DFT results

* gaseous Ir(MeCp)(CO)2, name: dicarbonyl(methylcyclopentadienyl)iridium: ωB97M-V without VV10//ωB97X-D3(BJ) (remark: not checked against measurements) mean static electronic polarizability ⟨α⟩ 19.2 Å³
* gas-phase reaction Ti(NEtMe)4 + SiH4 → TiH(NEtMe)3 + SiH3(NEtMe): PBE0-D3(BJ) (remark: not checked against measurements) ΔH_rxn at 298 K 56.8 kJ mol⁻¹, reaction entropy at 298 K and 1 bar 31 J/(mol K)
* gaseous Al(nPr)Cl2⁺, doublet, cation of: dichloro(propyl)aluminium: ωB97X-D3(BJ) central atom–ligand distance d(Al–C) 2.178 Å, central atom–ligand distance d(Al–Cl) 2.038 Å, smallest ∠(C–Al–Cl) 107 °, widest angle at aluminum between Al–C and Al–Cl bonds 111 °, θ(Cl–Al–Cl) 137 °
* amorphous InGaZnO₄, Ga atom (bonded to 4 O; 2.11 Å from the defect) at an O vacancy holding one H (charge -1; as H on metal; the missing O was bonded to 1 In, 2 Ga and 1 Zn; nearest metals Ga at 1.8 Å, Ga at 2.1 Å, In at 2.3 Å, Zn at 2.4 Å and In at 3.7 Å): r2SCAN (remark: such values missed their lab check; a learned potential made the glass; metals trap two of the electrons, and in HSE06 such forms are almost never as stable as charge +1) ⁷¹Ga quadrupolar coupling constant C_Q 36.2 MHz, ηQ 0.16
* single Ag atom adsorbed on Ti(0001), before reaction with the surface: RPBE (remark: the same calculation in r2SCAN+rVV10 missed its lab check; the slab's magnetism may be an artefact) energy gain on adsorption of an isolated atom, E(slab) + E(free atom) − E(adatom/slab) 2.40 eV
* Ne + Br system (two neutral atoms in free space), lowest-lying state found, classical elastic scattering, repulsive part of the interaction, vs. relative kinetic energy: scalar-relativistic PBE0 (remark: not checked against measurements) σm at 100 eV 2.85 Å², σm at 300 eV 1.70 Å², σm at 1000 eV 0.828 Å², σm at 3000 eV 0.373 Å²
* water attack on the SiN_x model cluster Si(NHSiH₃)₂(NH₂)-NH₂ in the aqueous phase with rupture of the Si–N bond, in neat water with 3 additional explicit waters, associative route: B3LYP-D4/C-PCM (remark: this method missed its lab check; ωB97M-V's Si-N barriers are far below those from measured etch rates) free energy difference at 25 °C between the two points that fix the ωB97M-V barrier (upper minus lower) 77.3 kJ mol⁻¹
* MgF₂ surface with (110) orientation, reaction Mg* + 2 F* + SiH4(g) → Mg vacancy + MgHF(g) + SiH3F(g) at a top Mg atom (originally bonded to 5 F), 1.58 nm² supercell: HSE06-D3(BJ)//r²SCAN+rVV10 (remark: r2SCAN+rVV10 missed its lab check on which materials etch) ΔE_overall per atom removed 6.46 eV